{"compound": "titanium orthosilicate", "space_group": "C2", "method": "WC", "calculated lowest direct bandgap [eV]": 3.481}